| Formula | Case | Method | Remark | Result |
|---|---|---|---|---|
| gaseous TiCl3(SMe)⁻ | doublet, anion of: trichloro(methanethiolato)titanium | ωB97X-D3(BJ) | - | Ti-Cl distance (center to ligand) 2.290 Å; Ti-S distance 2.307 Å; smallest Cl-Ti-Cl angle 111 degrees; largest Cl-Ti-Cl angle 115 degrees; smallest Cl-Ti-S angle 106 degrees; largest Cl-Ti-S angle 109 degrees |
| gaseous TiCl(OMe)2⁻ | triplet, anion of: chlorodimethoxotitanium | ωB97X-D3(BJ) | a ground state's spin is unsure | Ti-Cl distance 2.416 Å; Ti-O distance (center to ligand) 1.880 Å; smallest Cl-Ti-O angle 113 degrees; largest Cl-Ti-O angle 114 degrees; O-Ti-O angle 133 degrees |
| the gas-phase ligand exchange TiCpCl3 + AlH3 → TiHCpCl2 + AlH2Cl | - | ωB97X-D3(BJ) | - | Ti-Cl distance (reacting bond in the first reactant) 2.21 Å; Ti-Cl Mayer bond order (reacting bond in the first reactant) 1.14; Hirshfeld charge on the Ti in the first reactant 0.35 e; Al-H distance (reacting bond in the second reactant) 1.59 Å; Al-H Mayer bond order (reacting bond in the second reactant) 0.95; Hirshfeld charge on the Al in the second reactant 0.49 e |
| homogeneous gas-phase silylation step TiCl4 + SiH4 → Ti(SiH3)Cl3 + HCl | - | ωB97X-D3(BJ) | - | Ti-Cl distance (reacting bond in the first reactant) 2.16 Å; Ti-Cl Mayer bond order (reacting bond in the first reactant) 1.20; Hirshfeld charge on the Ti in the first reactant 0.42 e; H-Si distance (reacting bond in the second reactant) 1.48 Å; H-Si Mayer bond order (reacting bond in the second reactant) 0.96 |